Simulation summary

Crystal & Space group & Method & Energy of mixing from Ag2CuPS4 and Li2CuPS4 in the Aem2 structure [meV/atom] \\
\hline
LiAg3Cu2P2S8 & C2 & DFT (PBEsol) & -3.524 \\